β-Si3N4(0001) with 6.0 NH2 and 6.0 NH per nm², band of the antisymmetric Si-N stretch of N bonded to Hf and three Si (mixed with the skeletal bend at Si bonded to four N; the higher in wavenumber of 2 such; 4 modes per cell) at the reacting site after the step N-Hf(NH2)(NMe2)2* + NH3 → N-Hf(NH2)2(NMe2)* + HNMe2 (earlier: Hf(NMe2)4 binds at N-H and loses NMe2 as HNMe2, then NH3 replaces the grafted group's NMe2 with NH2, releasing HNMe2), 1.5 nm² cell | rev-vdW-DF2 (remark: such values missed their lab check in r2SCAN+rVV10; the product may have lower forms) | intensity-weighted ⟨ν̃_harm⟩: 929 cm⁻¹
a-InGaZnO4 (6.9 OH/nm²), band of the Ga-O stretch of O bonded to Al, Ga and In (mixed with the symmetric In-O stretch of O bonded to Al, Ga and In; one mode per cell) at the reacting site after the step O-H* + O-AlMe2* → (O)2AlMe* + CH4 (earlier: AlMe3 monomer binds at O-H and loses Me as CH4), slab model with a cell area of 1.2 nm² | DFT-PBEsol (remark: such values missed their lab check in r2SCAN+rVV10; one small patch, and a learned potential made the glass; another conformer than in r2SCAN+rVV10; the product may have lower forms) | harmonic vibrational frequency: 491 cm⁻¹
HfO2 (space group Pca21), Si on Hf's site next to Sr on Hf's site, charge -2, C1 symmetry, local vibrational mode: the 2nd highest of 3 | DFT-r2SCAN (remark: its lab check passed, but had no case like this) | harmonic frequency: 839 cm⁻¹ | harmonic frequency with the defect's ²⁸Si replaced by ³⁰Si: 831 cm⁻¹
α-cristobalite SiO2(101) with 4.9 single silanols per nm², band of the O-H stretch of weakly hydrogen-bonded OH bonded to Si (the lower in wavenumber of 2 such; 2 modes per cell) at the reacting site before the step O-H* + SiPh(OMe)3 → O-SiPh(OMe)2* + MeOH, 1.6 nm² cell | DFT-PBEsol (remark: such values missed their lab check in r2SCAN+rVV10) | intensity-weighted ⟨ν̃_harm⟩: 3492 cm⁻¹